Crystal & Space group & Method & Remark & Result \\
\hline
CrMn₂Pt & Fm3̄m & r2SCAN & doubtful: the run may have ended in a false, metastable or unconverged electronic or spin state & electronic DOS in a window of about ±0.2 eV centered on the Fermi energy 1.020 states/eV per atom; ⟨v_F⟩ 1.859 10⁵ m/s; spin polarization around the Fermi energy 52.80 %; G_VRH 51.14 GPa; polycrystalline Young's modulus (Hill) 136.5 GPa; elastic stiffness constant C11 163.0 GPa \\
Ti₂WRuN₄ & P6̄m2 & WC & - & electronic DOS in a window of about ±0.2 eV centered on the Fermi energy 0.546 states/eV per atom \\